When aluminum vacancy (V_Al) in the vicinity of the Al₂O₃/Al₀.₂₅Ga₀.₇₅N(0001) interface (6.0 Å into the Al0.25Ga0.75N from interface 1, the Ga face, (0001), of Al0.25Ga0.75N against Al2O3, at a site bonded to 4 N, Fermi level at the VBM of Al0.25Ga0.75N, against fcc Al) is calculated with r2SCAN (remark: one site in one model; not checked against measurements), the E_f (q = 0) is 9.41 eV, the E_f (q = -1) is 10.52 eV, the E_f (q = -2) is 12.08 eV and the E_f (q = -3) is 14.07 eV.
When SiH3SiH2 adsorbed on Ru/Si-terminated CsCl-type RuSi(110) precovered with 16.5 Ru per nm² (slab cell with a surface area of 0.97 nm²) is calculated with r²SCAN+rVV10//rev-vdW-DF2 (remark: the same calculation in rev-vdW-DF2 missed its lab check on clean surfaces; may include the slab's own magnetism; the program warned about an electronic state; an adsorbed state may be short-lived), the ΔE_form (ref. SiH₄(g) and H₂(g)) is -2.67 eV.
We ran r2SCAN on N on O's site near the interface of SiO2 on Si(001) (0.5 Å into the amorphous SiO2 from interface 2, at a site bonded to 2 Si, Fermi level at the VBM of Si, against N2 molecules and O2 molecules) (remark: one site in one model; not checked against measurements) and found that its E_f (q = 0) is 4.27 eV and its E_f (q = -1) is 4.29 eV.
When SiI₃ adsorbed on Ni-terminated δ-Ni₂Si(100) (axes b < a < c) precovered with 13.4 Si per nm² (slab cell with a surface area of 1.05 nm²) is calculated with RPBE//rev-vdW-DF2 (remark: the same calculation in rev-vdW-DF2 missed its lab check on clean surfaces; the surface itself rearranges), the formation energy relative to HI(g), SiH₄(g) and H₂(g) is -2.27 eV.
When nitrogen vacancy (V_N) in the vicinity of the Si₃N₄/Si(111) interface (5.4 Å deep in amorphous Si₃N₄ measured from interface 1, site bonded to 3 Si atoms, Fermi level at the VBM of Si, N₂ molecules as reservoir) is calculated with r2SCAN (remark: one site in one model; not checked against measurements), the E_f (q = +1) is 3.12 eV and the E_f (q = 0) is 4.13 eV.
We ran RPBE//rev-vdW-DF2 on dmap adsorbed on Al/Cu-terminated θ-CuAl2(101) (dmap: 1-dimethylamino-2-propoxide) (remark: the same calculation in rev-vdW-DF2 missed its lab check) and found that its formation energy w.r.t. CH₄(g) + H₂O(g) + NH₃(g) + H₂(g) is 4.86 eV.
When SiH₃SiH₂ on NiSi(111) (Ni/Si termination) precovered by N,N′-diisopropylacetamidinate at 1.3 per nm² (1.54 nm² cell, iPr-amd: N,N'-diisopropylacetamidinate) is calculated with optB88-vdW//rev-vdW-DF2 (remark: the same calculation in rev-vdW-DF2 missed its lab check on clean surfaces), the ΔE_form (ref. SiH₄(g) and H₂(g)) is -1.13 eV.
We ran r²SCAN+rVV10//rev-vdW-DF2 on NH₂NH* on Rh(211) with C5H5 preadsorbed at 1.7 nm⁻² (slab cell with a surface area of 1.78 nm²) (remark: the same calculation in rev-vdW-DF2 missed its lab check on clean surfaces; the search may have missed a lower arrangement of the layer; the slab's lower magnetic state isn't used) and found that its ΔE_form (ref. NH₃(g) and H₂(g)) is 0.58 eV.
When an O vacancy near the interface of HfO2 on Ga-terminated GaAs(001) (2.3 Å into the amorphous HfO2 from interface 2, the lower cation-terminated (001) face of GaAs against HfO2, at a site bonded to 3 Hf, Fermi level at the VBM of GaAs, against O2 molecules) is calculated with r2SCAN (remark: one site in one model; the defect moves or rebonds away from this site; not converged with the cell's size; a lower structure may be missing; not checked against measurements), the E_f (q = +2) is 2.78 eV.
When H adatom on Ru(0001) with 1.9 Me-amd per nm² preadsorbed (1.59 nm² cell, Me-amd: N,N'-dimethylacetamidinate) is calculated with RPBE//rev-vdW-DF2 (remark: the same calculation in rev-vdW-DF2 missed its lab check on clean surfaces), the formation energy w.r.t. H₂ gas is -0.60 eV.
We ran r2SCAN on interstitial H near the Al₂O₃/Ge(001) interface (4.6 Å into the amorphous Al2O3 from interface 1, the upper (001) face of Ge against Al2O3, bonded to 1 O at charge +1, bonded to 2 Al at charge -1, Fermi level at the VBM of Ge, against H2 molecules) (remark: one site in one model; not checked against measurements) and found that its E_f (q = -1) is 2.58 eV.
We ran rev-vdW-DF2 on cyclo[C(CH2CH3)(SiI)CHCHCHCH] adsorbed on Co/Si-terminated CoSi2(110) (remark: this method missed its lab check) and found that its formation energy w.r.t. CH₄(g) + SiH₄(g) + HI(g) + H₂(g) is 4.58 eV.
We ran r2SCAN on interstitial Cl in a non-crystalline In-Ga-Zn mixed oxide (In:Ga:Zn = 5:1:6 by moles of metal) (at a site where it rests at charge -1 as a chloride ion, with Cl bonded to Zn at 2.45 Å, Zn at 2.53 Å, In at 2.63 Å, In at 2.75 Å, Fermi level at the conduction band minimum, against ½Cl2) (remark: a learned potential made the glass; not checked against measurements; one site in one model) and found that its E_f (q = -1) is -0.15 eV.
We ran HISS on an O vacancy near the interface of amorphous ZrO2 on amorphous SiO2 (5.7 Å into the amorphous ZrO2 from interface 2, at a site bonded to 3 Zr, Fermi level at the VBM of amorphous ZrO2, against O2 molecules) (remark: one site in one model; a lower structure may be missing; not checked against measurements) and found that its E_f (q = +2) is -1.31 eV.
We ran RPBE//rev-vdW-DF2 on SiH₃SiH₂SiH₂ on the Si-terminated PtSi(011) surface (axes b < a < c) with a precoverage of 5.1 F per nm² (slab cell with a surface area of 1.58 nm²) (remark: the same calculation in rev-vdW-DF2 missed its lab check on clean surfaces) and found that its ΔE_form (ref. SiH₄(g) and H₂(g)) is 0.71 eV and its shift in adsorption energy vs. the clean surface (positive if weaker) is 0.98 eV.
We ran r²SCAN+rVV10//rev-vdW-DF2 on CH₃C(CH₂)NC(CH₂)NC(CH₂)CH₃ on η2-CuAl(001), Al/Cu termination, axes chosen so that b < c < a (remark: the same calculation in rev-vdW-DF2 missed its lab check) and found that its formation energy relative to CH₄(g), NH₃(g) and H₂(g) is 7.98 eV.
We ran r2SCAN on interstitial H close to the interfaces between SiO₂ and both polar basal faces of 4H-SiC (model 3) (2.3 Å into the 4H-SiC from interface 2, the C face, (000-1), of 4H-SiC against SiO2, bonded to 1 C at charge +1, bonded to 3 Si at charge -1, Fermi level at the VBM of 4H-SiC, against H2 molecules) (remark: one site in one model; not checked against measurements) and found that its E_f (q = +1) is 0.43 eV and its E_f (q = 0) is 2.71 eV.
When V_O near the interfaces of a ZrO₂/SiO₂ bilayer on Si(001) (2.3 Å into the amorphous SiO2 from interface 3, the second interface of SiO2 with ZrO2, at a site bonded to 2 Si, Fermi level at the VBM of Si, against O2 molecules) is calculated with r2SCAN (remark: one site in one model; not converged with the cell's size; not checked against measurements), the E_f (q = +1) is 6.99 eV.
When SiHI₂/Si-terminated TaSi₂(101̄2) with an I precoverage of 6.5 nm⁻² (slab cell with a surface area of 1.53 nm²) is calculated with rev-vdW-DF2 (remark: this method missed its lab check on clean surfaces; the surface itself rearranges; the layer rearranges into a higher form than its reference, and a lower one may exist; the search may have missed a lower arrangement of the layer), the formation energy relative to HI(g), SiH₄(g) and H₂(g) is -1.00 eV.
When interstitial F in a non-crystalline In-Ga-Zn mixed oxide (In:Ga:Zn = 3:1:1 by moles of metal) (site where it relaxes to a fluoride ion in the -1 charge state, d(F–In) = 2.24, 2.34, 2.47 Å, EF = EC, μ_F = ½E(F₂)) is calculated with HISS (remark: a learned potential made the glass; not checked against measurements; one site in one model), the E_f (q = -1) is -3.71 eV.
When V_Ga near the interface of SiO₂ on polar Al₀.₂₅Ga₀.₇₅N surfaces (3.2 Å into the Al0.25Ga0.75N from interface 1, the metal face, (0001), of Al0.25Ga0.75N against SiO2, at a site bonded to 4 N, Fermi level at the VBM of Al0.25Ga0.75N, against α-Ga) is calculated with HSE06 (remark: one site in one model; a hybrid's energy for a metal is a doubtful reference; not checked against measurements), the E_f (q = 0) is 7.68 eV, the E_f (q = -1) is 9.24 eV and the E_f (q = -2) is 11.27 eV.
We ran r²SCAN+rVV10//rev-vdW-DF2 on adsorbed cyclo[C(CH)CCCHCH] on the Al-terminated Ni₂Al₃(101̄1) surface (remark: the same calculation in rev-vdW-DF2 missed its lab check) and found that its ΔE_form (ref. CH₄(g) and H₂(g)) is 7.61 eV.
We ran r²SCAN+rVV10//rev-vdW-DF2 on CHC(O)CCO adsorbed on the Ir (100) facet (remark: the same calculation in rev-vdW-DF2 missed its lab check) and found that its formation energy relative to CH₄(g), H₂O(g) and H₂(g) is 5.43 eV.
We ran HSE06 on vacant O site in amorphous In–W oxide (In:W = 5:1) (mean over sites, EF = Ec, versus ½O₂) (remark: a learned potential made the glass; not checked against measurements; single trapped electrons weren't searched, and may be lower in hybrids; at some sites another trap is over 1 eV lower) and found that its E_f (q = 0) is 3.52 eV.
When interstitial O near the interfaces of HfO₂ on an interfacial SiO₂ layer on Si(110) (7.1 Å into the Si from interface 1, the upper (110) face of Si against SiO2, bonded to 2 Si at charge 0, Fermi level at the VBM of Si, against O2 molecules) is calculated with HSE06 (remark: one site in one model; not checked against measurements), the E_f (q = 0) is -2.70 eV.
We ran RPBE//rev-vdW-DF2 on CCHCHC adsorbed on the Pt (111) facet (remark: the same calculation in rev-vdW-DF2 missed its lab check) and found that its ΔE_form (ref. CH₄(g) and H₂(g)) is 5.93 eV.
We ran r2SCAN on interstitial H near the Si₂N₂O/Si(001) interface (1.0 Å within the Si at interface 1, 1 Si bonding partners in the +1 state and 1 Si in the -1 state, EF = VBM(Si), H₂ molecule as reference) (remark: one site in one model; not checked against measurements) and found that its E_f (q = 0) is 1.20 eV.
When Ge on Si's site near the interface of SiO2 on Si0.75Ge0.25(110) strained to Si (1.1 Å into the amorphous SiO2 from interface 1, at a site bonded to 4 O, Fermi level at the VBM of Si0.75Ge0.25, against Ge and Si) is calculated with r2SCAN (remark: one site in one model; not checked against measurements), the E_f (q = 0) is 3.77 eV.
We ran r²SCAN+rVV10//rev-vdW-DF2 on SiH2I adsorbed on Si-terminated IrSi(011) (axes b < a < c) precovered with 2.5 CH2CHCH2 per nm² (slab cell with a surface area of 1.57 nm²) (remark: the same calculation in rev-vdW-DF2 missed its lab check on clean surfaces) and found that its formation energy relative to SiH₄(g), HI(g) and H₂(g) is -2.75 eV.
When cyclo-CH(CH₃)CH₂N(CH₃)₂SiHO_ads at the Ni(111) surface is calculated with r²SCAN+rVV10//rev-vdW-DF2 (remark: the same calculation in rev-vdW-DF2 missed its lab check), the formation energy relative to CH₄(g), NH₃(g), SiH₄(g), H₂O(g) and H₂(g) is 1.85 eV.
When Cl interstitial in amorphous In-Ga-O (In:Ga = 1:5) (where the charge -1 state is a chloride ion with Cl bound to one In at 2.58 Å and one Ga at 2.65 Å, Fermi energy at the conduction band edge, relative to half a Cl₂ molecule) is calculated with HISS (remark: a learned potential made the glass; not checked against measurements; one site in one model), the E_f (q = -1) is -1.29 eV.
When V_Ga near the HfO₂/GaN(0001) interface (0.9 Å into the GaN from interface 1, the Ga face, (0001), of GaN against HfO2, at a site bonded to 3 N + 1 O, Fermi level at the VBM of GaN, against α-Ga) is calculated with r2SCAN (remark: one site in one model; the defect moves or rebonds away from this site; includes a wider rearrangement of the stack; not checked against measurements), the E_f (q = +2) is 3.81 eV.